Simulation summary

Compound	Space group	Case	Theory	Formation enthalpy [eV]
Nb10Si6C	P-31m	neutral Si-on-Nb antisite (site 1 of 3), 34-atom cell, from the pure elements	PET-OMAD-S (machine-learned potential)	1.3